First-principles data

## Mo(111): H2* → 2 H*
harmonic transition-state theory on rev-vdW-DF2 results
remark: this method missed its lab check on barriers
200 °C forward rate constant, log10(k/s⁻¹): 12.6
300 °C forward rate constant, log10(k/s⁻¹): 12.6
400 °C forward rate constant, log10(k/s⁻¹): 12.7
log₁₀(k_−1/s⁻¹), reverse step, per site with θ = 1 for each reacting adsorbate, T = 300 °C: 4.7
log10 of the probability of reaction per surface impingement from the gas at 300 °C: -0.4

## reaction SiI* → I* + Si* on Ni/Si-terminated NiSi(010) (axes b < a < c)
harmonic transition-state theory on r2SCAN+rVV10//rev-vdW-DF2 results
remark: the same calculation in rev-vdW-DF2 missed its lab check on barriers; the saddle is mainly another motion than the bond's breaking
200 °C forward rate constant, log10(k/s⁻¹): 8.6
300 °C forward rate constant, log10(k/s⁻¹): 9.3
400 °C forward rate constant, log10(k/s⁻¹): 9.8
log₁₀(k_−1/s⁻¹), reverse step, per site with θ = 1 for each reacting adsorbate, T = 300 °C: 6.9

## reaction (Cp)* → CHCHCHCHCH* on Rh(111) precovered with 4.0 CO per nm², lateral cell area: 1.01 nm²
harmonic transition-state theory on r2SCAN+rVV10//rev-vdW-DF2 results
remark: the same calculation in rev-vdW-DF2 missed its lab check on clean surfaces' barriers; the slab's lower magnetic state isn't used
200 °C forward rate constant, log10(k/s⁻¹): 1.2
300 °C forward rate constant, log10(k/s⁻¹): 3.3
400 °C forward rate constant, log10(k/s⁻¹): 4.7
log10 kr (s⁻¹) for the reverse reaction at 300 °C: 6.8

## dissociation of CH3NH2* into CH2NH2* and H* on Si-terminated hexagonal MoSi2(10-11)
harmonic transition-state theory on r2SCAN+rVV10//rev-vdW-DF2 results
remark: the same calculation in rev-vdW-DF2 missed its lab check on barriers
200 °C forward rate constant, log10(k/s⁻¹): -2.5
300 °C forward rate constant, log10(k/s⁻¹): 0.0
400 °C forward rate constant, log10(k/s⁻¹): 1.9
log10 of the probability of reaction per surface impingement from the gas at 300 °C: -5.1

## surface reaction c-C6(ads) → chain-C6(ads) on Al3Ta(110) with Al termination, chain-C6: a chain of bare carbon atoms, ring-C6: a ring of bare carbon atoms
harmonic transition-state theory on r2SCAN+rVV10//rev-vdW-DF2 results
remark: the same calculation in rev-vdW-DF2 missed its lab check on barriers; the surface itself rearranges
200 °C forward rate constant, log10(k/s⁻¹): 8.4
300 °C forward rate constant, log10(k/s⁻¹): 9.4
400 °C forward rate constant, log10(k/s⁻¹): 10.1
log10 kr (s⁻¹) for the reverse reaction at 300 °C: -2.3

## loss of one Cl atom from adsorbed SiCl(CH3)3 to the Ni(111) surface, leaving Si(CH3)3* and Cl*
harmonic transition-state theory on rev-vdW-DF2 results
remark: this method missed its lab check on barriers
200 °C forward rate constant, log10(k/s⁻¹): 4.8
300 °C forward rate constant, log10(k/s⁻¹): 6.0
400 °C forward rate constant, log10(k/s⁻¹): 6.9
log₁₀(k_−1/s⁻¹), reverse step, per site with θ = 1 for each reacting adsorbate, T = 300 °C: -0.1
log10 of the probability of reaction per surface impingement from the gas at 300 °C: -5.2

## surface step CH2C(CH)C(CH2)O* + O* → CH2C(C)C(CH2)O* + OH* on the (10-11) face of ruthenium
harmonic transition-state theory on RPBE//rev-vdW-DF2 results
log10(kf/s⁻¹) at 200 °C, per site at unit coverages: -1.1
log10(kf/s⁻¹) at 300 °C, per site at unit coverages: 1.4
log10(kf/s⁻¹) at 400 °C, per site at unit coverages: 3.1
log₁₀(k_−1/s⁻¹), reverse step, per site with θ = 1 for each reacting adsorbate, T = 300 °C: 3.1

## TaBr3(ads) → TaBr2(ads) + Br(ads) on Si-terminated TaSi2(10-12)
harmonic transition-state theory on RPBE//rev-vdW-DF2 results
remark: the surface itself rearranges
200 °C forward rate constant, log10(k/s⁻¹): 10.9
300 °C forward rate constant, log10(k/s⁻¹): 11.2
400 °C forward rate constant, log10(k/s⁻¹): 11.4